Calculated properties

We ran r²SCAN on Ga₃BNAs₃(010) in Cm, monoclinic (3.7 Å thick film) and found that its surface energy γ is 0.2 J m-2.
We ran r²SCAN+SOC on Ti₂Mo₂Rh(110) in I4/mmm, tetragonal (4.4 Å thick film) (remark: doubtful: it includes the strain energy of another functional's geometry) and found that its surface energy γ is 2.5 J m-2.
When the (101) surface of TiAu4 in I4/m (16.9 Å film) is calculated with r²SCAN, the surface energy γ is 1.5 J m-2.
We ran GGA-PBEsol on indium sulfide(010) in Fddd, orthorhombic (10.7 Å thick film) and found that its surface energy γ is 0.3 J m-2.
When Ir₂In₃(0001) in P-3m1, trigonal (11.0 Å thick film) is calculated with HSE (remark: doubtful: it includes the strain energy of another functional's geometry), the surface energy γ is 1.1 J m-2.
We ran r²SCAN on TaNb₆Co₆(10-11) in R-3m, rhombohedral (12.6 Å thick film) and found that its surface energy γ is 3.0 J m-2.
When Sr₅AgO₆(010) in C2/m, monoclinic (15.8 Å thick film) is calculated with MACE-MPA-0 (machine-learned potential), the surface energy γ is 1.1 J m-2.
We ran GGA-PBEsol on NiCu₂Al(100) in I-4m2, tetragonal (3.6 Å thick film) and found that its surface energy γ is 2.0 J m-2.
We ran HSE12 on LaTl₅Te₄(110) in C2/m, monoclinic (8.9 Å thick film) (remark: doubtful: it includes the strain energy of another functional's geometry) and found that its surface energy γ is 0.3 J m-2.
When SnGe₂Te₆(110) in C2/c, monoclinic (8.7 Å thick film) is calculated with GGA-PBEsol, the surface energy γ is 0.2 J m-2.
When CoSn(10-10) in P6₃/mmc, hexagonal (10.0 Å thick film) is calculated with HSE (remark: doubtful: it includes the strain energy of another functional's geometry), the surface energy γ is 1.4 J m-2.
When Y₂AgSe(001) in Cmcm, orthorhombic (4.1 Å thick film) is calculated with GGA-PBEsol, the surface energy γ is 1.1 J m-2.
We ran EAM (force field) on Ta₃Ni₄(100) in I4/mmm, tetragonal (7.8 Å thick film) and found that its surface energy γ is 2.2 J m-2.
When the (101) surface of Zr4GaSi in P4/mcc (8.3 Å film) is calculated with GGA-PBEsol, the surface energy γ is 2.0 J m-2.
When TiAg₄(100) in I4/m, tetragonal (12.8 Å thick film) is calculated with r²SCAN+SOC (remark: doubtful: it includes the strain energy of another functional's geometry), the surface energy γ is 1.6 J m-2.
When the (11-20) surface of Cr2AlC in R3m (8.4 Å film) is calculated with DFT-LDA (remark: doubtful: it includes the strain energy of another functional's geometry), the surface energy γ is 3.1 J m-2.
When Zn₂OSe(110) in I-42d, tetragonal (3.6 Å thick film) is calculated with GGA-PBEsol, the surface energy γ is 0.3 J m-2.
We ran rSCAN on wurtzite copper hydride(11-20) (8.5 Å thick film) (remark: doubtful: it includes the strain energy of another functional's geometry) and found that its surface energy γ is 0.5 J m-2.
We ran PET-OMat-S (machine-learned potential) on the (11-20) surface of Cd3ZnS4 in R3m (10.1 Å film) and found that its surface energy γ is 0.3 J m-2.
When the (0001) surface of Sc4Pt2Ag in R-3m (22.2 Å film) is calculated with r²SCAN, the surface energy γ is 1.1 J m-2.
When the (100) surface of Fe7Co in I4/mmm (9.9 Å film) is calculated with MACE-MPA-0 (machine-learned potential), the surface energy γ is 2.5 J m-2.
When ordered Cd₀.₄Zn₀.₆S₀.₄Se₀.₆(11-20) in R3m, rhombohedral (8.0 Å thick film) is calculated with r²SCAN, the surface energy γ is 0.4 J m-2.
When Zr₂Pt₂Ga(100) in C2/c, monoclinic (4.4 Å thick film) is calculated with HSEsol (remark: doubtful: it includes the strain energy of another functional's geometry), the surface energy γ is 2.0 J m-2.
We ran r²SCAN on CoGaGe(110) in F-43m, cubic (11.8 Å thick film) and found that its surface energy γ is 1.3 J m-2.
When Pb₅CdS₆(010) in C2/m, monoclinic (12.3 Å thick film) is calculated with r²SCAN, the surface energy γ is 0.3 J m-2.
When the (010) surface of K2AuAgO4 in Amm2 (4.3 Å film) is calculated with HSE, the surface energy γ is 0.2 J m-2.
When the (110) surface of TiRhCu in I4mm (8.9 Å film) is calculated with PET-OMat-S (machine-learned potential), the surface energy γ is 1.7 J m-2.
We ran r²SCAN on In₄GeS₃(100) in Pmmn, orthorhombic (8.3 Å thick film) and found that its surface energy γ is 0.4 J m-2.
We ran HSE on Mg₂La₃In(101) in P4/mmm, tetragonal (14.8 Å thick film) (remark: doubtful: it includes the strain energy of another functional's geometry) and found that its surface energy γ is 0.9 J m-2.
When AuO(110) in P2₁/c, monoclinic (10.9 Å thick film) is calculated with GGA-PBEsol, the surface energy γ is 1.0 J m-2.
We ran DFT-LDA on the (100) surface of MgPb4Se5 in C2/m (12.2 Å film) (remark: doubtful: it includes the strain energy of another functional's geometry) and found that its surface energy γ is 0.5 J m-2.
When the (11-20) surface of MgZrO3 in R-3 (8.0 Å film) is calculated with r²SCAN+SOC (remark: doubtful: it includes the strain energy of another functional's geometry), the surface energy γ is 1.7 J m-2.